Simulation summary

At the DFT-PBEsol level, a (001)-oriented surface of VDyO4 in I41/a (5.6 Å film) shows an ionization energy of 5.7 eV.

At the DFT-PBEsol level, substitutional Sn on the Ga site in GaCoRuMn in F-43m (1 in 8) shows an energy of substitution of 0.8 eV.

At the DFT-PBEsol level, substitutional Hg on the Al site (14-fold site) in Al2Cu4TiSc in P4/mmm (1 in 8) shows an energy of substitution of 0.6 eV.

According to DFT (r2SCAN), Nb2TiSb in P42/mmc has a N(E) within ~0.4 eV of E_F of 1.014 states/eV per atom.

According to DFT-PBEsol, substitutional Cu on the Pt site (site 2 of 2) in TiAl3-type Pt3V (1 in 24) has a N(E) within ~0.4 eV of E_F of 0.907 states/eV per atom, a spin polarisation of the electronic states near the Fermi level of 18.15 %, a cell spin magnetic moment of 3.868 Bohr magnetons and a largest atomic spin magnetic moment of 0.539 Bohr magnetons.

According to r2SCAN+SOC, a (100)-oriented surface of BiSn2Au3 in P21/m (14.4 Å film) has a vacuum work function of 4.3 eV.

According to SG4, a neutral vacant Cu site (site 7 of 7) in Cu14AuRh in Amm2 (48-atom cell, from the pure elements) (remark: doubtful: it includes the strain energy of another functional's geometry) has an E_form of 1.4 eV.

According to DFT-PBEsol, a neutral vacant As site (site 4 of 7) in Al6BAs7 in R3m (56-atom cell, from the pure elements) has an E_form of 3.6 eV.

According to DFT (r2SCAN), a (11-20)-oriented surface of InCuAgAu2 in R3m (4.5 Å film) has a surface energy γ of 0.8 J/m2.

According to DFT (r2SCAN), Y8GeP3Te4 in R-3m has a N(E) within ~0.4 eV of E_F of 0.313 states/eV per atom.

According to DFT (r2SCAN), a (0001)-oriented surface of Cu3Mg3Ca in P63/m (8.4 Å film) (remark: doubtful) has a N(E) within ~0.2 eV of E_F of 0.421 states/eV per atom.

According to MACE-MPA-0 (machine-learned potential), substitutional Fe on the Co site in Ga3Ni2Co in P4/mmm (1 in 4) has an energy of substitution of 0.3 eV.

At the DFT (LDA) level, Cd3TeSe2 in C2 shows a N(E) within ~0.4 eV of E_F of 0.079 states/eV per atom.

At the DFT-PBEsol level, MgFe6P4 in P-6m2 shows a N(E) within ~0.4 eV of E_F of 1.014 states/eV per atom.

According to hybrid DFT (HSE06), a neutral vacant Mo site in RuMoWV in F-43m (32-atom cell, from the pure elements) (remark: doubtful: it includes the strain energy of another functional's geometry) has an E_form of 2.5 eV.

According to DFT-PBEsol, MoW2Nb in Immm has a polycrystalline transverse sound velocity of 2.932 km s⁻¹ and a θ_D from elastic constants of 387.3 K.

According to r2SCAN+SOC, a neutral Al-on-Ba antisite in BaAu2GaAl in I-4m2 (25-atom cell, from the pure elements) (remark: doubtful: it includes the strain energy of another functional's geometry) has an E_form of 2.9 eV.

According to DFT-PBEsol, substitutional Cu on the Pd site in GaPd2RhSc4 in R-3m (1 in 8) has a N(E) within ~0.4 eV of E_F of 0.634 states/eV per atom.

At the PBEsol+SOC level, Os2PuSi2 in I4/mmm shows a N(E) within ~0.2 eV of E_F of 1.523 states/eV per atom, a largest atomic spin magnetic moment of 4.334 Bohr magnetons and a maximum absolute local orbital moment of 2.709 Bohr magnetons.

According to rVV10, substitutional Hf on the In site (site 2 of 2) in In3Te4 in R-3m (1 in 12) has an energy of substitution of -0.9 eV.

According to DFT-PBEsol, ordered Hf0.5Zr0.5TiPd in I4/mmm has a formation energy per atom of -0.5 eV atom⁻¹.

According to DFT-PBEsol, InAg4Au in P-1 has a calculated E_gap of 0.0 eV.

According to PET-OMAD-S (machine-learned potential), Cd2Zn2Pt4La3 in Imm2 has an average volume per atom of 21 Å3/atom.

According to DFT-PBEsol, substitutional Nb on the Cu site in chalcopyrite-type CuPN2 (1 in 10) has a cell spin magnetic moment of 3.926 Bohr magnetons and a largest atomic spin magnetic moment of 1.458 Bohr magnetons.